r2SCAN run on MgCd₄SSe₄ in Imm2 finished: E_f = -0.92 eV atom⁻¹